{"formula": "H_i in amorphous InGaZnO4 with a low mass density of 5.24 g/cm³", "case": "168-atom cell, configuration 5", "xc": "DFT-r2SCAN", "remark": "a learned potential made the glass; not checked against measurements", "mean energy over all O sites, relative to the most stable form found (charge +1) [eV]": 0.71, "standard deviation of the energy over all O sites (charge +1) [eV]": 0.40}